DFT results

At the DFT-PBEsol level, the cesium zinc silicide Cs₂ZnSi (Cmcm) (ε_biax = -2% in the (001) plane) shows a mean atomic volume of 35.2 A^3/atom. According to DFT-PBEsol, Zn₂SSe (P3m1) has a ΔEf of -0.73 eV/atom. At the PET-OMat-S (machine-learned potential) level, the strontium lead telluride SrPb₂Te₃ (P3̄m1) shows a lowest zone-center optical phonon frequency (negative if imaginary) of 36.56 cm-1. According to DFT-HSE06, Zn₄Pd₆SnPb intermetallic (C2/m) has a ΔEf of -0.60 eV/atom.